DFT results

- Co (Fm-3m), adsorbed atomic O on the (111) surface, fcc-hollow adsorption of O midway between close-packed steps (type B, triangular microfacet), 3-fold coordinated by terrace Co, O–O spacing 7.3 Å in the step direction, unreconstructed vicinal (332) with 11.3 Å terraces: DFT-PBEsol (remark: converged only to about 0.04 eV) work-function shift Δφ with respect to the clean surface 0.12 eV